We ran r2SCAN+U on the bismuth copper oxide BiCu$_{2}$O$_{4}$ (Fddd, no. 70) and found that its 6s orbital population per Bi atom (occupied states) is 1.6, its centroid of the occupied Bi 6s PDOS (E$_{F}$ = 0) is -9.00 eV, its 6p orbital population per Bi atom (occupied states) is 1.2, its centroid of the occupied Bi 6p PDOS (E$_{F}$ = 0) is -4.78 eV, its 3d orbital population per Cu atom (occupied states) is 9.2 and its centroid of the occupied Cu 3d PDOS (E$_{F}$ = 0) is -3.93 eV.
We ran r2SCAN meta-GGA on intermetallic La$_{2}$Pt$_{4}$In$_{3}$Sn (P$\bar{4}$m2, no. 115) and found that its 5s orbital population per In atom (occupied states) is 1.2, its centroid of the occupied In 5s PDOS (E$_{F}$ = 0) is -6.08 eV, its 5p orbital population per In atom (occupied states) is 2.1, its centroid of the occupied In 5p PDOS (E$_{F}$ = 0) is -3.06 eV, its 5s orbital population per Sn atom (occupied states) is 1.3 and its centroid of the occupied Sn 5s PDOS (E$_{F}$ = 0) is -7.79 eV.
We ran r2SCAN meta-GGA on intermetallic Mg$_{5}$Ir$_{2}$Cu (Pbam, no. 55) and found that its 5d orbital population per Ir atom (occupied states) is 8.7, its centroid of the occupied Ir 5d PDOS (E$_{F}$ = 0) is -2.17 eV, its 3d orbital population per Cu atom (occupied states) is 9.9 and its centroid of the occupied Cu 3d PDOS (E$_{F}$ = 0) is -3.26 eV.
When Fe2GeO5 (Cmcm) is calculated with r2SCAN+U, the 2p orbital population per O atom (occupied states) is 5.1 and the oxygen 2p band centre (filled states only, valence band top at zero) is -2.91 eV.